1. NaPdAu3C6N6 [P312], at 12 GPa: DFT-PBEsol atomic volume 12.9 A^3/atom